First-principles data

Nb6Ta5Sb in Immm; r²SCAN; interband part of Im ε(ω) at a photon energy of 0.5 eV: 123; interband part of Im ε(ω) at a photon energy of 0.75 eV: 67; interband part of Im ε(ω) at a photon energy of 1 eV: 52; interband part of Im ε(ω) at a photon energy of 1.25 eV: 37; interband part of Im ε(ω) at a photon energy of 1.5 eV: 29; interband part of Im ε(ω) at a photon energy of 2 eV: 17
Y4Sb2PS in P2/m; r²SCAN+rVV10; interband part of Im ε(ω) at a photon energy of 3 eV: 11; interband part of Im ε(ω) at a photon energy of 5 eV: 8.1
NiTaSe5 in Cmcm; r²SCAN+rVV10; interband part of Im ε(ω) at a photon energy of 0.5 eV: 26; interband part of Im ε(ω) at a photon energy of 0.75 eV: 25; interband part of Im ε(ω) at a photon energy of 1 eV: 23; interband part of Im ε(ω) at a photon energy of 1.25 eV: 16; interband part of Im ε(ω) at a photon energy of 1.5 eV: 15; interband part of Im ε(ω) at a photon energy of 2 eV: 15
AgPt2Rh in P4/mmm; r²SCAN; interband part of Im ε(ω) at a photon energy of 0.5 eV: 91; interband part of Im ε(ω) at a photon energy of 0.75 eV: 83; interband part of Im ε(ω) at a photon energy of 1 eV: 58; interband part of Im ε(ω) at a photon energy of 1.25 eV: 46; interband part of Im ε(ω) at a photon energy of 1.5 eV: 37; interband part of Im ε(ω) at a photon energy of 2 eV: 24
ordered Sr0.5Ca0.5Pd in P4/mmm; r²SCAN; interband part of Im ε(ω) at a photon energy of 3 eV: 5.5; interband part of Im ε(ω) at a photon energy of 5 eV: 3.7
NbScBiO6 in P4_2nm; r²SCAN; interband part of Im ε(ω) at a photon energy of 3 eV: 3.5; interband part of Im ε(ω) at a photon energy of 5 eV: 7.3
AgSn2Se4 in I-4; r²SCAN+rVV10; interband part of Im ε(ω) at a photon energy of 3 eV: 5.3; interband part of Im ε(ω) at a photon energy of 5 eV: 9.6
Mg24Tb5 in I-43m; r²SCAN; interband part of Im ε(ω) at a photon energy of 0.5 eV: 125; interband part of Im ε(ω) at a photon energy of 0.75 eV: 77; interband part of Im ε(ω) at a photon energy of 1 eV: 42; interband part of Im ε(ω) at a photon energy of 1.25 eV: 34; interband part of Im ε(ω) at a photon energy of 1.5 eV: 30; interband part of Im ε(ω) at a photon energy of 2 eV: 16